Compound  Symmetry  Case  Theory  Remark  Result  experiment
(100) IrSSb surface  Pmn2$_{1}$  7.7 Å thick  LAK  -  electron affinity 4.8 eV  -
(100) PdPtSi surface  I-4m2  6.1 Å thick  GGA-PBEsol  doubtful  surface energy 1.5 J/m2  -
(110) MoW surface  P4/mmm  4.5 Å thick  GGA-PBE  -  density of states within about 0.2 eV of the Fermi level 0.969 states/eV per atom  -
wurtzite GaAs  P63mc  (10-10) surface, 10.6 Å film  LDA  -  ionization energy 5.1 eV  GaAs (F-43m): ionisation energy 5.4 eV (clean surface prepared in UHV, approximate)
(101) bismuth oxytelluride surface  I4/mmm  7.6 Å thick  PBEsol+D3(BJ)  -  calculated smallest direct gap 1.152 eV  -
Ga6N5P  Cm  -  GGA-PBEsol  -  calculated gap between filled and empty levels 0.000 eV  -
(110) Heusler MgNi$_{2}$Sn surface  -  10.8 Å thick  PBE+rVV10L  -  density of states within about 0.2 eV of the Fermi level 0.553 states/eV per atom  -
(001) rutile stannic oxide surface  P4$_{2}$/mnm  6.5 Å thick  revPBE+D3(BJ)  -  electron affinity 6.3 eV  SnO2 (P42/mnm): electron affinity 4.8 eV
(010) AgAuPt$_{2}$ surface  C2/m  8.4 Å thick  WC  doubtful: it includes the strain energy of another functional's geometry  surface energy 1.8 J/m2  -
3C-SiC  F-43m  (110) surface, 9.2 Å film, hydrogen-capped  r²SCAN  -  calculated band gap 2.4 eV  bulk SiC (3C, F-43m): band gap 2.36 eV (approximate)
silicon dioxide  P6$_{2}$22  -  GGA-PBEsol  -  formation energy -2.8 eV/atom  SiO2 (alpha quartz, P3121): formation enthalpy -910.94 kJ/mol
Cu$_{2}$Te$_{2}$Tl  I4/mmm  Ni-on-Cu substitution (Ni$_\text{Cu}$), site fraction 1/10  GGA-PBE  -  lattice constant a 4.005 Å; mean distance from the doped site to its 8 nearest neighbours 2.697 Å; change in volume per atom -0.910 %  -